{"formula": "Rb3SbTe3", "sg": "R3m", "case": "at the lattice parameters of Cs3SbTe3", "xc": "PBEsol", "lowest optical phonon at the zone centre (negative if imaginary) [cm⁻¹]": 36.87}
{"formula": "TiAgCuFr2Te4", "sg": "C222", "xc": "PBEsol", "lowest optical phonon at the zone centre (negative if imaginary) [cm⁻¹]": 29.88}
{"formula": "PtS2Cl6", "sg": "P-1", "xc": "rVV10", "lowest optical phonon at the zone centre (negative if imaginary) [cm⁻¹]": 59.26}
{"formula": "nickel silver antimonide (Ni2AgSb)", "sg": "Fm-3m", "case": "at the lattice parameters of Ni2CuSb", "xc": "PBEsol", "lowest optical phonon at the zone centre (negative if imaginary) [cm⁻¹]": 184.7}
{"formula": "SiGeCl4", "sg": "Pmn21", "case": "ε_biax = +3% in the (100) plane, all other strains zero", "xc": "LDA", "lowest optical phonon at the zone centre (negative if imaginary) [cm⁻¹]": 14.23}
{"formula": "TbZnSn2", "sg": "P4/nmm", "xc": "r2SCAN", "lowest optical phonon at the zone centre (negative if imaginary) [cm⁻¹]": 51.15}
{"formula": "potassium aluminate (KAlO2)", "sg": "P63/mmc", "xc": "r2SCAN", "lowest optical phonon at the zone centre (negative if imaginary) [cm⁻¹]": 96.20, "mean electronic relative permittivity": 3.050, "long-wavelength refractive index (mean over directions)": 1.747, "birefringence (extraordinary less ordinary index)": 0.018, "experiment": "KAlO2 (cubic, Fd-3m): refractive index = 1.603 (single crystal, at 589 nm)"}
{"formula": "scandium iron oxide (ScFeO3)", "sg": "Amm2", "xc": "SevenNet-0 (machine-learned potential)", "remark": "not the ground state", "lowest optical phonon at the zone centre (negative if imaginary) [cm⁻¹]": 176.0}
{"formula": "Co2FeAl", "sg": "Fm-3m", "case": "-0.75% uniaxial strain along [111]", "xc": "PBEsol", "lowest optical phonon at the zone centre (negative if imaginary) [cm⁻¹]": 248.9}
{"formula": "intermetallic Ru2Pt", "sg": "Immm", "xc": "HISS", "lowest optical phonon at the zone centre (negative if imaginary) [cm⁻¹]": 133.4}
{"formula": "Ni2Ge", "sg": "P63/mmc", "case": "+2% biaxial strain in the (0001) plane, other dimensions held", "xc": "PET-OMat-S (machine-learned potential)", "lowest optical phonon at the zone centre (negative if imaginary) [cm⁻¹]": 73.65}
{"formula": "VRu2Zn", "sg": "P4/mmm", "case": "at 8 GPa", "xc": "HSE06", "lowest optical phonon at the zone centre (negative if imaginary) [cm⁻¹]": 117.1}